{"formula": "near-interfacial V_O in an amorphous HfO2/InGaZn4O7 bilayer, both layers amorphous", "case": "at a depth of 1.0 Å in amorphous HfO2 from interface 1, with 2 Hf and 1 Zn nearest neighbors", "xc": "TASK", "remark": "one site in one model; shallow levels aren't counted; the defect moves or rebonds away from this site; a lower structure may be missing", "stable charge across the gap of amorphous InGaZn4O7 [e]": 2}
{"formula": "extra H atom at an interstitial site near the amorphous Al2O3/amorphous InGaZn4O7 interface", "case": "6.9 Å from interface 2 in a-InGaZn4O7, bonded to 1 O for q = +1 and to 1 In + 1 Zn for q = -1", "xc": "HISS", "remark": "one site in one model; shallow levels aren't counted; includes a wider rearrangement of the stack", "stable charge across the gap of amorphous InGaZn4O7 [e]": 1}